Simulation summary

TiNi2Si6 in Immm by MACE-MPA-0 (machine-learned potential) → incompressibility 121 GPa
C32H34N2O2S2 in P-1 by DD-PBE0 → calculated minimum vertical band gap 2.417 eV
ordered Ga$_{0.375}$Al$_{0.625}$N in Pm, No. 6, Pm chemical order, 58% hetero-pairs by DFT-LDA (remark: doubtful: it includes the strain energy of another functional's geometry) → formation energy per atom -1.41 eV atom⁻¹
sodium lithium silver iodide NaLi$_2$AgI$_4$ in Ama2, No. 40 by HSE06 hybrid DFT → crystal density 3.719 g/cm^3, mean nearest-neighbour distance 2.822 Å, length of lattice vector a 9.462 Å, b-axis lattice constant 9.422 Å, lattice parameter c 13.07 Å
lithium scandium bismuth oxide LiScBi$_2$O$_6$ in R3, No. 146 by DFT (PBEsol) → crystal density 7.013 g/cm^3, mean nearest-neighbour distance 2.096 Å, length of lattice vector a 5.518 Å, lattice parameter c 15.24 Å, ⟨d⟩ from the Li site to its 6 NNs 2.349 Å
UCoGa$_5$ intermetallic in P4/mmm, No. 123, (001) biaxial strain, ε$_∥$ = +1.5%, ε$_⊥$ = 0 by TM → near-Fermi-level density of states (DOS, window half-width ≈ 0.2 eV) 0.537 states/eV per atom
magnesium zinc cadmium oxide Mg$_4$ZnCdO$_6$ in C2, No. 5, -1% uniaxial strain parallel to [010] by PBEsol+D3(BJ) → calculated minimum vertical band gap 2.281 eV
yttrium aluminum sulfide Y$_4$AlS$_3$ in I4/mmm, No. 139, using the Y$_4$InS$_3$ cell parameters by DFT-LDA → near-Fermi-level density of states (DOS, window half-width ≈ 0.2 eV) 0.297 states/eV per atom
ordered Zr$_{0.8}$Ti$_{0.2}$Se in C2/m, No. 12 by LDA+U → near-Fermi-level density of states (DOS, window half-width ≈ 0.2 eV) 0.527 states/eV per atom
Cs$_2$Ca$_2$PAs in I$\bar{4}$m2, No. 119 by MACE-MPA-0 (machine-learned potential) → formation energy per atom -0.83 eV atom⁻¹
BaZn2Bi2 in P-3m1 by r2SCAN meta-GGA → V/N 31.2 Å3/atom
TaTi$_3$C$_2$Si$_2$ in Pmm2, No. 25, 6 GPa by r2SCAN meta-GGA → V/N 13.4 Å3/atom
ordered GaSb$_{0.25}$As$_{0.75}$ in P6$_3$mc, No. 186, using the Ga$_4$SbP$_3$ cell parameters by B3PW91 → calculated minimum vertical band gap 1.592 eV [expt.: GaSb0.25As0.75 (alloy, F-43m): band gap = 1.08 eV (film, 300 K, photoemission)]
scandium titanium iron carbide ScTiFe$_2$C in P4/mmm, No. 123 by DFT (PBEsol) (remark: doubtful) → V/N 12.1 Å3/atom
gadolinium iron oxide Gd$_3$Fe$_5$O$_{12}$ in Ia$\bar{3}$d, No. 230 by mTASK → maximum atom-resolved spin moment 6.780 μB
Mg6GeO8 in Fm-3m, +0.8% biaxial strain in the (001) plane by BLYP (remark: doubtful) → directionally averaged hole effective mass (harmonic mean) 1.251 m₀
Ag2Zn5Al in I4/mmm, started as I4mm by r2SCAN-L (remark: doubtful: it includes the strain energy of another functional's geometry) → energy relative to the I4/mmm phase -0.020 meV per atom
CoNi$_{12}$Ag$_3$ intermetallic in P4/mmm, No. 123 by MS-B86bl (remark: doubtful: it includes the strain energy of another functional's geometry) → formation energy per atom 0.18 eV atom⁻¹
bcc vanadium, +1.5% uniaxial strain parallel to [111] by HSE06 hybrid DFT → calculated energy gap 0.00 eV [expt.: unstrained V (Im-3m): band gap = 0 eV (a metal, no gap)]
ordered MnSe$_{0.5}$Te$_{0.5}$ in Cm, No. 8 by r2SCAN meta-GGA → formation energy per atom -0.77 eV atom⁻¹
wurtzite magnesium telluride, -1.5% uniaxial strain parallel to [11$\bar{2}$0] by r2SCAN+D3(BJ) → calculated minimum vertical band gap 3.153 eV [expt.: unstrained MgTe (β, wurtzite, P63mc): band gap = 3.49 eV (direct)]
Ba2SrS3 in P-3m1 by PET-OMAD-S (machine-learned potential) → formation energy per atom -2.13 eV atom⁻¹
HfZrO$_2$Se$_2$ in Pmm2, No. 25, 4 GPa by MACE-MPA-0 (machine-learned potential) → V/N 19.5 Å3/atom
CaB2F8 in P-3m1, +1.6% biaxial strain in the (0001) plane, other dimensions held by HSE06 hybrid DFT → calculated energy gap 10.06 eV
RuCo2Al3 in P4/mmm by r2SCAN meta-GGA → formation energy per atom -0.59 eV atom⁻¹
iridium copper nitride IrCuN$_4$ in Cmmm, No. 65 by SevenNet-l3i5 (machine-learned potential) → formation energy per atom 1.31 eV atom⁻¹
SrPb$_3$Po$_4$ in Pm$\bar{3}$m, No. 221 by B1WC → calculated energy gap 0.94 eV
magnesium scandium platinum silicide MgScPt$_4$Si$_2$ in Amm2, No. 38 by DFT (PBEsol) → V/N 15.5 Å3/atom
B2PN in Amm2 by TASK → calculated energy gap 1.16 eV
Au2HgSiS3Se in Cm by r2SCAN meta-GGA → length of lattice vector a 8.663 Å, b-axis lattice constant 7.678 Å, lattice parameter c 7.135 Å, crystal density 6.914 g/cm^3, mean nearest-neighbour distance 2.261 Å, β (conventional cell) 126.2 °
C$_9$H$_6$FNO$_3$S in P$\bar{1}$, No. 2 by r2SCAN+D3(BJ)-ATM (remark: doubtful) → directionally averaged hole effective mass (harmonic mean) 3.983 m₀
Ti$_4$NiAl$_5$ intermetallic in P4/mmm, No. 123 by r2SCAN meta-GGA → near-Fermi-level density of states (DOS, window half-width ≈ 0.2 eV) 0.656 states/eV per atom